Crystal & Case & Method & Remark & Result \\
\hline
AlTa₂C MAX phase & geometry optimized at the r²SCAN level & LAK & - & Sharvin conductance per unit area through the (0001) plane 0.232 ×10¹⁵ S/m²; Sharvin conductance per unit area through the (10-10) plane 0.623 ×10¹⁵ S/m²; Sharvin conductance per unit area through the (11-20) plane 0.643 ×10¹⁵ S/m²; Sharvin conductance per unit area through the (10-11) plane 0.615 ×10¹⁵ S/m² \\
substitutional Mo on Al sites at the Σ3 (112)[1-10] STGB in CsCl-structured RuAl & solute coverage of 4.59 nm⁻² & PBEsol + Landauer transport & the same calculation in r2SCAN missed its lab check on pure metals' clean boundaries; may not be converged & ΔRA relative to the clean boundary 0.585 fΩ m²; area-normalized resistance 1.21 fΩ m²; 1 − T̄ (T̄ = mean electron transmission probability) 62.3 %; Landauer conductance per unit cross-sectional area 0.5160 ×10¹⁵ S/m² \\
clean α-Al₂O₃(0001) & surface Al atom (bonded to 3 O, and to Cl of the adsorbate; 0.4 Å above the adsorbate-free surface's top heavy atom; one of 3 alike) beside intact adsorbed HfCl4, at a coverage of 0.73/nm² & r²SCAN+rVV10 & at best metastable, as a reacted form is lower & shortest Al-O bond distance 1.68 Å; longest Al–O bond length 1.82 Å; distance from surface Al to the bonded Cl atom of the adsorbate 2.25 Å \\
gas-phase dissociation Al(MeCp)Me → AlMe + MeCp & - & PBE0-D3(BJ)//ωB97X-D3(BJ) & not checked against measurements & ΔE_diss(0 K) 2.07 eV \\
the gas-phase reaction WOF4 → WOF3 + F & - & PBE0-D3(BJ) & - & molar reaction enthalpy at 298 K 526.1 kJ mol⁻¹; entropy change of the reaction at 298 K and 1 bar 166 J/(mol K) \\
the gas-phase dissociation BMe2Br → BMeBr + CH3 & - & B2GP-PLYP-D3(BJ)//ωB97X-D3(BJ) & not checked against measurements & ΔE_diss(0 K) 4.38 eV \\
monoclinic (P21/c) Hf0.5Zr0.5O2 with Co on 3.12% of the cation sites and compensating vacancies on 1.56% of the O sites & stress-free, one quasi-random Zr16Hf15CoO63 cell & DFT (LDA) & the gap is narrow, which makes responses unsure & average clamped static dielectric constant 18.3; smallest eigenvalue of the static ε_r tensor at zero strain change 15.1; intermediate principal static dielectric constant (strain-clamped) 19.2; maximum principal value of the clamped static dielectric tensor (constant strain) 20.6 \\
amorphous Ga-Zn oxide (Ga:Zn = 1:1) & Zn atom (bonded to 4 O; 2.24 Å from the defect) at an O vacancy (charge +2; the missing O was bonded to 1 Ga and 3 Zn; nearest metals Ga at 2.1 Å, Zn at 2.2 Å, Zn at 2.2 Å, Zn at 2.2 Å and Ga at 3.0 Å) & LAK on r²SCAN geometries & such values missed their lab check; a learned potential made the glass; includes a lasting rearrangement of the glass & zinc-67 quadrupolar coupling C_Q -18.3 MHz \\